Calculated properties

Compound; Symmetry; Case; Functional; Remark; Result
Mg3 Se7 Zn4; R3m, no. 160; -; r2SCAN; -; electron band mass 0.16 m_e
KAc2OsSe6; Fm-3m; -; BEEF-vdW; doubtful; formation energy from the elements -0.74 eV per atom
Pt3 Se8 Ta1; C2/m, no. 12; -; rVV10; -; mean atomic volume 22.8 A^3/atom
Al2 Co5 Ti3; P4/mmm, no. 123; biaxial ε∥ = -1.2%, (001) plane; WC; -; "electronic density of states near the Fermi level (within about 0.2 eV) 0.791 states/eV per atom; spin polarization P close to the Fermi level -0.53 %; largest atomic spin magnetic moment 0.807 Bohr magnetons"
Be3 Cd3 Se1 Te5; P3m1, no. 156; lattice fixed to that of Be3Zn3SeTe5; PBEsol; -; computed smallest direct gap 0.868 eV
Ba1 Ga2 Hf1 O6; R-3, no. 148; -; LC-ωPBE; -; computed smallest direct gap 10.73 eV
CaFeOTe; P21/m; +2% biaxial strain in the (001) plane; PBEsol+DMFT; -; "max. long-lived d moment (PM state) 3.774 Bohr magnetons; maximum instantaneous local moment of a d shell 3.808 Bohr magnetons"
CaNiSi2; P63/mmc; -; HISS; -; "electronic density of states near the Fermi level (within about 0.2 eV) 0.229 states/eV per atom; isotropic shear modulus μ (Hill approximation) 49.73 GPa; Young's modulus (Voigt–Reuss–Hill average) 125.8 GPa; relative energy vs. the Cmcm polymorph -8.97 meV per atom; polycrystalline Poisson's ratio ν (Hill average) 0.265; longitudinal wave velocity of the polycrystalline aggregate 6.458 km/s"
Ca1 Pd1 Sn2; Cmcm, no. 63; -; HSE06; -; computed band gap 0.00 eV
Al1 Cu1 Si1 Te4; I-4, no. 82; -; HSE06; -; mean atomic volume 29.8 A^3/atom
Bi1 Cs1 H1 In1; P3m1, no. 156; -; r2SCAN; doubtful: the gap is so narrow that the bands may be inverted; reciprocal of the direction-averaged inverse hole effective mass 0.057 m_e
Pd3 Pt1 Y2; R-3m, no. 166; -; LDA; -; computed band gap 0.00 eV
N4 Nb1 Ti1 V2; P4/mmm, no. 123; -; PET-OMat-S (machine-learned potential); -; lowest optical phonon frequency at Γ (imaginary shown as negative) -113.8 cm⁻¹
As2 Bi1 Cs1 Mg3 Zn1; Pmm2, no. 25; -; TPSS; -; computed smallest direct gap 0.551 eV
Ni1 Pt2 Ta1; I4/mmm, no. 139; uniaxially strained by +2% along [001]; EAM (force field); doubtful: it relaxed to a cell whose proportions differ from the given one's by over 8%; "total energy per atom referenced to zero strain 1.490 meV per atom; axial stress under uniaxial loading (tensile positive) 1.685 GPa"
BaPtO3; Cmcm; -; r2SCAN; -; mean atomic volume 13.8 A^3/atom